- Zr6VZn5 in Cmmm, #65: r2SCAN states at the Fermi level 0.56 per eV per atom
- vacancy-ordered double perovskite K2PdCl6 in Fm-3m: r2SCAN nearest neighbours (Pd–Cl) 2.33 Å, nearest neighbours (K–Cl) 3.45 Å
- MoCrRh6 in P4/mmm: r2SCAN reflectance (450 nm) 72 %, reflectance (550 nm) 71 %, reflectance (633 nm) 73 %, reflectance (650 nm) 73 %
- Ba2LuIrO6 in Fm-3m, #225: HSE06 theoretical least direct gap 1.20 eV